Computed values

Calculations on a free-standing HfO2 slab (parent phase: polar orthorhombic Pca21, orientation: (111), cation layers: 5) (Ps along c, 1×2 surface mesh, O²⁻ added to and removed from the positive and negative faces respectively, 1 each per 90 Å² cell) with r2SCAN+rVV10 (remark: not checked against measurements) yield a mean bond length in cation plane 1 from the P+ surface of 2.116 Å, a mean bond length in cation plane 2 from the P+ surface of 2.131 Å, a mean bond length in cation plane 3 from the P+ surface of 2.131 Å, a mean bond length in cation plane 4 from the P+ surface of 2.129 Å and a mean bond length in cation plane 5 from the P+ surface of 2.102 Å.
With r2SCAN+rVV10, we obtain for a free-standing (110) slab of monoclinic (P21/c) ZrO2 with 8 cation layers (-1.5% in-plane biaxial strain, unpassivated) (remark: not checked against measurements) a mean cation–anion bond length in cation layer 1 (numbered from the surface, average of the two faces) of 2.070 Å, a mean cation–anion bond length in cation layer 2 (numbered from the surface, average of the two faces) of 2.128 Å, a mean cation–anion bond length in cation layer 3 (numbered from the surface, average of the two faces) of 2.127 Å and a mean cation–anion bond length in cation layer 4 (numbered from the surface, average of the two faces) of 2.131 Å.